DFT results

## amorphous In-Zn-O with In:Zn = 1:3, Zn atom (with a share of the trapped electrons; neighbours O at 1.94, 2.02 and 2.04 Å; nearest metal Zn at 2.69 Å; 1.44 Å from the defect) at an O vacancy with one H 3.0 Å away (charge -1; as H on metal; the missing O was bonded to 1 In and 3 Zn; the metals nearest to the vacant site are Zn at 1.4 Å, Zn at 1.5 Å, In at 2.1 Å, Zn at 2.5 Å and Zn at 3.2 Å)
r2SCAN ΔSCF results
remark: not checked against measurements; a learned potential made the glass; it may ionize in a larger cell; metals trap two of the electrons, and in HSE06 such forms are almost never as stable as charge +1; without the cell's charged background, about 0.2 eV higher per unit of positive charge
core-level Zn 2p binding-energy shift (relative to its element's mean in the defect-free film): -0.01 eV

## amorphous In-Ga-Zn-O (In:Ga:Zn = 2:3:1), Zn atom (neighbours O at 2.02, 2.06, 2.08 and 2.18 Å; H at 1.69 Å; nearest metal In at 3.21 Å; 1.69 Å from the defect) at an O vacancy holding one H (charge -1; as H on metal; the missing O was bonded to 1 In, 1 Ga and 1 Zn; nearest metals In at 1.8 Å, Zn at 2.1 Å, Ga at 2.3 Å, In at 3.2 Å and In at 3.3 Å)
HSE06 ΔSCF on r2SCAN geometries results
remark: not checked against measurements; a learned potential made the glass; it may ionize in a larger cell; metals trap two of the electrons, and in HSE06 such forms are almost never as stable as charge +1; includes a lasting rearrangement of the glass; without the cell's charged background, about 0.2 eV higher per unit of positive charge
core-level Zn 2p binding-energy shift (relative to its element's mean in the defect-free film): -0.53 eV

## amorphous Ga-Zn-O with Ga:Zn = 1:2, Zn atom (neighbours O at 1.97, 2.02, 2.13 and 2.24 Å; H at 1.64 Å; nearest metal Zn at 2.57 Å; 1.64 Å from the defect) at interstitial H (charge -1; as H on metal; nearest metals Zn at 1.6 Å, Zn at 1.7 Å, Zn at 2.3 Å, Zn at 2.5 Å and Ga at 2.9 Å)
LAK ΔSCF on r2SCAN geometries results
remark: not checked against measurements; a learned potential made the glass; usually not the lowest form at this charge; without the cell's charged background, about 0.2 eV higher per unit of positive charge
core-level Zn 2p binding-energy shift (relative to its element's mean in the defect-free film): -0.14 eV

## amorphous Ga-Zn-O with Ga:Zn = 5:1, Zn atom (neighbours O at 1.92, 1.92 and 1.96 Å; H at 1.62 Å; nearest metal Ga at 2.85 Å; 1.62 Å from the defect) at interstitial H (charge -1; as H on metal; nearest metals Zn at 1.6 Å, Ga at 1.8 Å, Ga at 2.7 Å, Ga at 2.8 Å and Ga at 2.8 Å)
HSE06 ΔSCF on r2SCAN geometries results
remark: not checked against measurements; a learned potential made the glass; usually not the lowest form at this charge; without the cell's charged background, about 0.2 eV higher per unit of positive charge
core-level Zn 2p binding-energy shift (relative to its element's mean in the defect-free film): 0.14 eV

## zinc-blende ZnS in F-43m, lead-for-zinc substitution (Pb_{Zn}), charge +2, atom: Zn with 4 S at 2.30 to 2.42 Å, 3.9 Å from the defect
HSE06 ΔSCF on r2SCAN geometries results
remark: such values missed their lab check, which had only other elements
core-level Zn 2p binding-energy shift (relative to the perfect crystal): 0.85 eV

## β-Ga2O3 in C2/m, Sn on Ga's site next to Zn on Ga's site, charge 0, on the Ga site with 6 O at 1.94 to 2.07 Å, atom: Zn with 6 O at 1.99 to 2.27 Å, part of the defect
r2SCAN ΔSCF results
remark: such values missed their lab check, which had only other elements
core-level Zn 2p binding-energy shift (relative to Zn on Ga's site at charge -1): 0.46 eV
initial-state part of the Zn 2p shift (relative to Zn on Ga's site at charge -1): 0.47 eV
final-state (screening) part of the Zn 2p shift (relative to Zn on Ga's site at charge -1): -0.01 eV

## bilayer of a-Al2O3 on top of a-In3GaZn2O8, Zn atom (bonded to 3 O at 1.84 to 2.02 Å; 3.5 Å from the defect's centre; 0.3 Å into the amorphous In3GaZn2O8 from the interface) at an In vacancy with added 2 H (charge -1; 2.0 Å into the amorphous In3GaZn2O8 from the interface) in a stack
HSE06 ΔSCF results
remark: atoms' shifts narrowly missed their lab check; one small model of the interface
core-level Zn 2p binding-energy shift (relative to the same atom without the defect): -0.21 eV

## amorphous In-Zn-O with In:Zn = 2:1, Zn atom (neighbours O at 1.93, 1.99, 1.99 and 2.06 Å; nearest metal Zn at 2.92 Å; 2.44 Å from the defect) at interstitial H (charge +1; as a hydroxyl; nearest metals Zn at 2.4 Å, Zn at 2.6 Å, In at 2.7 Å, In at 2.9 Å and In at 2.9 Å)
LAK ΔSCF on r2SCAN geometries results
remark: not checked against measurements; a learned potential made the glass; without the cell's charged background, about 0.2 eV higher per unit of positive charge
core-level Zn 2p binding-energy shift (relative to its element's mean in the defect-free film): 0.76 eV

## amorphous In-Ga-Zn-O (In:Ga:Zn = 2:2:1), Zn atom (neighbours O at 1.85, 1.93, 2.03 and 2.15 Å; nearest metal Ga at 2.71 Å; 2.89 Å from the defect) at interstitial H (charge +1; as a hydroxyl; nearest metals In at 2.7 Å, Zn at 2.9 Å, In at 3.0 Å, Zn at 3.0 Å and In at 3.0 Å)
r2SCAN ΔSCF results
remark: not checked against measurements; a learned potential made the glass; includes a lasting rearrangement of the glass; without the cell's charged background, about 0.2 eV higher per unit of positive charge
core-level Zn 2p binding-energy shift (relative to its element's mean in the defect-free film): 0.45 eV

## amorphous Ga-Zn-O with Ga:Zn = 2:1, Zn atom (with a share of the trapped electrons; neighbours O at 2.01, 2.01 and 2.23 Å; nearest metal Ga at 2.49 Å; 1.6 Å from the defect) at an O vacancy (charge 0; the missing O was bonded to 2 Ga and 1 Zn; nearest metals Zn at 1.6 Å, Ga at 1.7 Å, Ga at 2.4 Å, Ga at 3.1 Å and Ga at 3.2 Å)
r2SCAN ΔSCF results
remark: not checked against measurements; a learned potential made the glass
core-level Zn 2p binding-energy shift (relative to its element's mean in the defect-free film): 0.32 eV

## amorphous Ga-Zn-O with Ga:Zn = 1:5, Zn atom (neighbours O at 1.94, 1.98 and 2.03 Å; H at 1.68 Å; nearest metal Zn at 2.90 Å; 1.68 Å from the defect) at an O vacancy holding two H (charge 0; as two H on metals; the missing O was bonded to 4 Zn; nearest metals Zn at 2.0 Å, Zn at 2.1 Å, Zn at 2.4 Å, Zn at 2.8 Å and Zn at 2.9 Å)
LAK ΔSCF on r2SCAN geometries results
remark: not checked against measurements; a learned potential made the glass; includes a lasting rearrangement of the glass
core-level Zn 2p binding-energy shift (relative to its element's mean in the defect-free film): 0.66 eV

## amorphous In-Zn-O with In:Zn = 1:5, Zn atom (neighbours O at 1.85, 1.97, 2.05 and 2.29 Å; nearest metal Zn at 2.67 Å; 2.03 Å from the defect) at an O vacancy (charge +2; the missing O was bonded to 4 Zn; nearest metals Zn at 1.9 Å, Zn at 2.0 Å, Zn at 2.1 Å, Zn at 2.9 Å and Zn at 3.3 Å)
HSE06 ΔSCF on r2SCAN geometries results
remark: not checked against measurements; a learned potential made the glass; without the cell's charged background, about 0.2 eV higher per unit of positive charge
core-level Zn 2p binding-energy shift (relative to its element's mean in the defect-free film): 0.48 eV

## amorphous Ga-Zn-O with Ga:Zn = 1:1, Zn atom (neighbours O at 1.93, 2.04, 2.13 and 2.45 Å; H at 1.68 Å; nearest metal Ga at 2.86 Å; 1.68 Å from the defect) at interstitial H (charge -1; as H on metal; nearest metals Zn at 1.7 Å, Ga at 1.8 Å, Zn at 3.1 Å, Zn at 3.2 Å and Ga at 3.2 Å)
r2SCAN ΔSCF results
remark: not checked against measurements; a learned potential made the glass; usually not the lowest form at this charge; without the cell's charged background, about 0.2 eV higher per unit of positive charge
core-level Zn 2p binding-energy shift (relative to its element's mean in the defect-free film): -0.47 eV

## amorphous In-Ga-Zn-O (In:Ga:Zn = 1:1:2), nearest metal to an H on metal at interstitial H (charge -1)
r2SCAN ΔSCF results
remark: not checked against measurements; a learned potential made the glass; without the cell's charged background, about 0.2 eV higher per unit of positive charge; some sites include a lasting rearrangement of the glass; most sites probably have a lower form
core-level Zn 2p binding-energy shift (relative to its element's mean in the defect-free film, lowest of 22 sites where that is Zn): -0.57 eV
core-level Zn 2p binding-energy shift (relative to its element's mean in the defect-free film, highest of 22 sites where that is Zn): 0.71 eV
core-level Zn 2p binding-energy shift (relative to its element's mean in the defect-free film, mean over the 16 sites where it's bonded to 3 O and 1 H): -0.01 eV
core-level Zn 2p binding-energy shift (relative to its element's mean in the defect-free film, mean over the 5 sites where it's bonded to 4 O and 1 H): -0.12 eV

## amorphous In-Zn-O with In:Zn = 1:1, Zn atom (neighbours O at 2.06, 2.07, 2.09 and 2.29 Å; H at 1.74 Å; nearest metal Zn at 2.78 Å; 1.74 Å from the defect) at an O vacancy with one H 2.3 Å away (charge -1; as H on metal; the missing O was bonded to 1 In and 3 Zn; the metals nearest to the vacant site are In at 1.9 Å, Zn at 2.0 Å, Zn at 2.2 Å, Zn at 2.2 Å and In at 3.0 Å)
HSE06 ΔSCF on r2SCAN geometries results
remark: not checked against measurements; a learned potential made the glass; it may ionize in a larger cell; metals trap two of the electrons, and in HSE06 such forms are almost never as stable as charge +1; without the cell's charged background, about 0.2 eV higher per unit of positive charge
core-level Zn 2p binding-energy shift (relative to its element's mean in the defect-free film): 0.03 eV

## bilayer of a-SiO2 on top of a-InGaZnO4, Zn atom (bonded to 4 O at 1.93 to 2.18 Å; 5.1 Å from the defect's centre; 2.1 Å into the amorphous SiO2 from the interface) at an O vacancy with added H (charge +3; 3.0 Å into the amorphous InGaZnO4 from the interface) in a stack
r2SCAN ΔSCF on HSE06 geometries results
remark: atoms' shifts narrowly missed their lab check; one small model of the interface; includes a wider rearrangement of the stack; an unsure alignment; atoms move off their sites; the passivant doesn't stay bonded at the defect; a final state kept from drawing electrons into an empty level; includes this model's interface dipole
core-level Zn 2p binding-energy shift (relative to the mean line inside the amorphous InGaZnO4 without the defect): 2.56 eV

## zinc-blende ZnSe in F-43m, Ge on Zn's site, charge 0, atom: Zn with 4 Se at 2.44 to 2.45 Å, 4.1 Å from the defect
HSE06 ΔSCF on r2SCAN geometries results
remark: such values missed their lab check, which had only other elements
core-level Zn 2p binding-energy shift (relative to the perfect crystal): -0.02 eV

## amorphous In-Ga-Zn-O (In:Ga:Zn = 1:1:4), Zn atom (with a share of the trapped electrons; neighbours O at 2.03, 2.03 and 2.04 Å; nearest metal Zn at 2.67 Å; 1.66 Å from the defect) at an O vacancy with one H 3.4 Å away (charge -1; as H on metal; the missing O was bonded to 1 Ga and 2 Zn; the metals nearest to the vacant site are Zn at 1.6 Å, Zn at 1.7 Å, Zn at 2.1 Å, Zn at 2.2 Å and Zn at 3.3 Å)
HSE06 ΔSCF on r2SCAN geometries results
remark: not checked against measurements; a learned potential made the glass; it may ionize in a larger cell; metals trap two of the electrons, and in HSE06 such forms are almost never as stable as charge +1; includes a lasting rearrangement of the glass; without the cell's charged background, about 0.2 eV higher per unit of positive charge
core-level Zn 2p binding-energy shift (relative to its element's mean in the defect-free film): -0.09 eV

## amorphous In-Ga-Zn oxide (In:Ga:Zn = 2:1:3), Zn atom (neighbours O at 1.93, 2.03, 2.09 and 2.09 Å; H at 1.74 Å; nearest metal Zn at 3.04 Å; 1.74 Å from the defect) at interstitial H (charge -1; as H on metal; nearest metals Zn at 1.7 Å, In at 1.8 Å, Zn at 2.7 Å, Zn at 2.8 Å and Zn at 3.0 Å)
HSE06 ΔSCF on r2SCAN geometries results
remark: not checked against measurements; a learned potential made the glass; usually not the lowest form at this charge; includes a lasting rearrangement of the glass; without the cell's charged background, about 0.2 eV higher per unit of positive charge
core-level Zn 2p binding-energy shift (relative to its element's mean in the defect-free film): -0.57 eV

## amorphous In-Ga-Zn-O (In:Ga:Zn = 1:3:6), Zn atom (neighbours O at 1.94, 1.98 and 1.98 Å; H at 1.62 Å; nearest metal Zn at 2.78 Å; 1.62 Å from the defect) at an O vacancy holding one H (charge -1; as H on metal; the missing O was bonded to 1 Ga and 3 Zn; nearest metals Zn at 1.7 Å, Ga at 1.8 Å, Zn at 2.1 Å, Zn at 2.1 Å and Ga at 3.4 Å)
HSE06 ΔSCF on r2SCAN geometries results
remark: not checked against measurements; a learned potential made the glass; it may ionize in a larger cell; metals trap two of the electrons, and in HSE06 such forms are almost never as stable as charge +1; without the cell's charged background, about 0.2 eV higher per unit of positive charge
core-level Zn 2p binding-energy shift (relative to its element's mean in the defect-free film): -0.23 eV

## amorphous In-Zn-O with In:Zn = 1:2, Zn atom (neighbours O at 1.99, 2.00 and 2.00 Å; H at 1.74 Å; nearest metal Zn at 2.91 Å; 1.74 Å from the defect) at an O vacancy holding one H (charge +1; as H on metal; the missing O was bonded to 2 In and 2 Zn; nearest metals Zn at 1.9 Å, In at 2.1 Å, In at 2.2 Å, Zn at 2.7 Å and Zn at 3.4 Å)
LAK ΔSCF on r2SCAN geometries results
remark: not checked against measurements; a learned potential made the glass; includes a lasting rearrangement of the glass; without the cell's charged background, about 0.2 eV higher per unit of positive charge
core-level Zn 2p binding-energy shift (relative to its element's mean in the defect-free film): 0.18 eV

## amorphous In-Ga-Zn-O (In:Ga:Zn = 3:1:1), Zn atom (neighbours O at 1.89, 1.94, 1.96 and 2.06 Å; nearest metal In at 2.97 Å; 2.29 Å from the defect) at interstitial H (charge +1; as a hydroxyl; nearest metals Zn at 2.3 Å, Zn at 2.5 Å, In at 2.6 Å, In at 2.8 Å and In at 2.8 Å)
HSE06 ΔSCF on r2SCAN geometries results
remark: not checked against measurements; a learned potential made the glass; includes a lasting rearrangement of the glass; without the cell's charged background, about 0.2 eV higher per unit of positive charge
core-level Zn 2p binding-energy shift (relative to its element's mean in the defect-free film): 0.22 eV

## amorphous In-Ga-Zn oxide (In:Ga:Zn = 1:4:1), Zn atom (with a share of the trapped electrons; neighbours O at 1.98 and 2.07 Å; nearest metal Ga at 2.47 Å; 1.25 Å from the defect) at an O vacancy (charge 0; the missing O was bonded to 2 Ga and 1 Zn; nearest metals Zn at 1.3 Å, Ga at 1.5 Å, Ga at 2.9 Å, Ga at 3.2 Å and Ga at 3.3 Å)
LAK ΔSCF on r2SCAN geometries results
remark: not checked against measurements; a learned potential made the glass
core-level Zn 2p binding-energy shift (relative to its element's mean in the defect-free film): 0.48 eV

## amorphous Al2O3 on amorphous InGaZnO4, Zn atom (bonded to 4 O at 1.94 to 2.05 Å; 2.9 Å from the defect's centre; 0.3 Å into the amorphous InGaZnO4 from the interface) at C on O's site with added H (charge +7; 2.8 Å into the amorphous InGaZnO4 from the interface) in a stack
PBEsol ΔSCF on HSE06 geometries results
remark: atoms' shifts narrowly missed their lab check; one small model of the interface; includes a wider rearrangement of the stack; an unsure alignment; atoms move off their sites
core-level Zn 2p binding-energy shift (relative to the same atom without the defect): 2.12 eV
initial-state part of the Zn 2p shift (relative to the same atom without the defect): 2.08 eV
final-state (screening) part of the Zn 2p shift (relative to the same atom without the defect): 0.04 eV

## amorphous In-Ga-Zn-O (In:Ga:Zn = 1:3:2), Zn atom (with a share of the trapped electrons; neighbours O at 2.03, 2.10 and 2.16 Å; nearest metal Ga at 2.45 Å; 1.16 Å from the defect) at an O vacancy (charge 0; the missing O was bonded to 1 Ga and 3 Zn; nearest metals Zn at 1.2 Å, Ga at 1.4 Å, Zn at 3.0 Å, Zn at 3.2 Å and Ga at 3.2 Å)
LAK ΔSCF on r2SCAN geometries results
remark: not checked against measurements; a learned potential made the glass; includes a lasting rearrangement of the glass
core-level Zn 2p binding-energy shift (relative to its element's mean in the defect-free film): 0.20 eV

## amorphous In-Ga-Zn-O (In:Ga:Zn = 2:1:2), Zn atom (neighbours O at 2.03, 2.04, 2.21 and 2.40 Å; H at 1.58 Å; nearest metal Zn at 2.68 Å; 1.58 Å from the defect) at two interstitial H from a split H2 (charge 0; as one H on metal and a hydroxyl; the metals nearest to either H are Zn at 1.6 Å, In at 2.7 Å, In at 2.8 Å, Zn at 2.8 Å and In at 3.1 Å)
HSE06 ΔSCF on r2SCAN geometries results
remark: not checked against measurements; a learned potential made the glass
core-level Zn 2p binding-energy shift (relative to its element's mean in the defect-free film): 0.14 eV

## amorphous In-Ga-Zn-O (In:Ga:Zn = 5:1:3), Zn atom (neighbours O at 1.90, 1.91, 2.02 and 2.04 Å; nearest metal Zn at 2.86 Å; 2.56 Å from the defect) at interstitial H (charge +1; as a hydroxyl; nearest metals Zn at 2.3 Å, Zn at 2.4 Å, Zn at 2.6 Å, In at 2.8 Å and Zn at 3.0 Å)
HSE06 ΔSCF on r2SCAN geometries results
remark: not checked against measurements; a learned potential made the glass; without the cell's charged background, about 0.2 eV higher per unit of positive charge
core-level Zn 2p binding-energy shift (relative to its element's mean in the defect-free film): 0.28 eV

## amorphous In-Zn-O with In:Zn = 5:1, Zn atom (neighbours O at 1.91, 1.93, 1.96 and 2.15 Å; nearest metal Zn at 3.05 Å), defect-free, melt-quenched sample 6
HSE06 ΔSCF on r2SCAN geometries results
remark: not checked against measurements; a learned potential made the glass
core-level Zn 2p binding-energy shift (relative to its element's mean in the defect-free film): -0.16 eV

## amorphous In-Ga-Zn-O (In:Ga:Zn = 5:1:6), Zn atom (neighbours O at 2.00, 2.01, 2.09 and 2.21 Å; H at 1.71 Å; nearest metal Zn at 2.85 Å; 1.71 Å from the defect) at interstitial H (charge -1; as H on metal; nearest metals Zn at 1.7 Å, In at 1.9 Å, Zn at 2.2 Å, Zn at 3.3 Å and Zn at 3.3 Å)
HSE06 ΔSCF on r2SCAN geometries results
remark: not checked against measurements; a learned potential made the glass; usually not the lowest form at this charge; without the cell's charged background, about 0.2 eV higher per unit of positive charge
core-level Zn 2p binding-energy shift (relative to its element's mean in the defect-free film): 0.03 eV

## InGaZnO4 (amorphous, low density, 4.75 g/cm³), Zn atom (with a share of the trapped electrons; neighbours O at 1.97, 2.06 and 2.10 Å; nearest metal Ga at 2.45 Å; 2.72 Å from the defect) at interstitial H (charge -1; as a hydroxyl; nearest metals Zn at 2.6 Å, Zn at 2.7 Å, In at 3.0 Å, Ga at 3.5 Å and In at 3.8 Å)
HSE06 ΔSCF on r2SCAN geometries results
remark: not checked against measurements; a learned potential made the glass; the structure isn't a minimum in HSE06; metals trap two of the electrons, and in HSE06 such forms are almost never as stable as charge +1; includes a lasting rearrangement of the glass; without the cell's charged background, about 0.2 eV higher per unit of positive charge
core-level Zn 2p binding-energy shift (relative to its element's mean in the defect-free film): -0.11 eV

## amorphous In-Ga-Zn oxide (In:Ga:Zn = 10:1:1), Zn atom (neighbours O at 1.89, 1.95, 1.96 and 1.96 Å; nearest metal In at 2.91 Å), defect-free, quenched sample 6
LAK ΔSCF on r2SCAN geometries results
remark: not checked against measurements; a learned potential made the glass
core-level Zn 2p binding-energy shift (relative to its element's mean in the defect-free film): -0.59 eV

## amorphous Al2O3 on amorphous InGaZn4O7, Zn atom (bonded to 3 O at 1.95 to 2.15 Å and 1 C at 2.13 Å; bonded to the added C; 2.0 Å into the amorphous InGaZn4O7 from the interface) at C on O's site with added H (charge 0; spin moment 1 μB; 1.4 Å into the amorphous InGaZn4O7 from the interface) in a stack
HSE06 ΔSCF results
remark: atoms' shifts narrowly missed their lab check; one small model of the interface; the mean of any spin-split line; includes a wider rearrangement of the stack; atoms move off their sites
core-level Zn 2p binding-energy shift (relative to the same atom without the defect): 0.14 eV